Calculated properties

With r2SCAN+rVV10, we obtain for Ba2Hf3S8 in C2/m an rms atomic displacement of barium per Cartesian direction at 298 K of 0.114 Å, an rms atomic displacement of hafnium per Cartesian direction at 298 K of 0.101 Å and an rms atomic displacement of sulfur per Cartesian direction at 298 K of 0.111 Å.
Calculations on lithium tetrabromogallate in P2_1/c, monoclinic with r2SCAN+rVV10 yield an rms atomic displacement of lithium per Cartesian direction at 298 K of 0.211 Å, an rms atomic displacement of gallium per Cartesian direction at 298 K of 0.145 Å and an rms atomic displacement of bromine per Cartesian direction at 298 K of 0.165 Å.
With r2SCAN+rVV10, we obtain for alpha-bismuth monobromide in C2/m, monoclinic an rms atomic displacement of bismuth per Cartesian direction at 298 K of 0.138 Å and an rms atomic displacement of bromine per Cartesian direction at 298 K of 0.157 Å.
With r2SCAN, we obtain for Rb2CuRhCl6 in Fm-3m, cubic an rms atomic displacement of rubidium per Cartesian direction at 298 K of 0.146 Å, an rms atomic displacement of copper per Cartesian direction at 298 K of 0.137 Å, an rms atomic displacement of rhodium per Cartesian direction at 298 K of 0.094 Å and an rms atomic displacement of chlorine per Cartesian direction at 298 K of 0.144 Å.
Calculations on Na2BaCuV2O8 in C2/c with r2SCAN yield an rms atomic displacement of sodium per Cartesian direction at 298 K of 0.126 Å, an rms atomic displacement of barium per Cartesian direction at 298 K of 0.097 Å, an rms atomic displacement of copper per Cartesian direction at 298 K of 0.092 Å, an rms atomic displacement of vanadium per Cartesian direction at 298 K of 0.080 Å and an rms atomic displacement of oxygen per Cartesian direction at 298 K of 0.110 Å.
With r2SCAN+rVV10, we obtain for GaSiTe3 in P-31m, trigonal an rms atomic displacement of gallium per Cartesian direction at 298 K of 0.150 Å, an rms atomic displacement of silicon per Cartesian direction at 298 K of 0.122 Å and an rms atomic displacement of tellurium per Cartesian direction at 298 K of 0.128 Å.
Calculations on Ca2YSbO6 in R-3, rhombohedral with r2SCAN yield an rms atomic displacement of calcium per Cartesian direction at 298 K of 0.092 Å, an rms atomic displacement of yttrium per Cartesian direction at 298 K of 0.063 Å, an rms atomic displacement of antimony per Cartesian direction at 298 K of 0.054 Å and an rms atomic displacement of oxygen per Cartesian direction at 298 K of 0.091 Å.
Calculations on PbLa3VO8 in Cmcm, orthorhombic with r2SCAN yield an rms atomic displacement of lead per Cartesian direction at 298 K of 0.087 Å, an rms atomic displacement of lanthanum per Cartesian direction at 298 K of 0.076 Å, an rms atomic displacement of vanadium per Cartesian direction at 298 K of 0.077 Å and an rms atomic displacement of oxygen per Cartesian direction at 298 K of 0.102 Å.